According to DFT-r2SCAN, intermetallic La2CuGa3 (Pmm2) has a reflectivity at 450 nm of 44 %, a reflectivity at 550 nm of 41 %, a reflectivity at 633 nm of 42 % and a reflectivity at 650 nm of 42 %.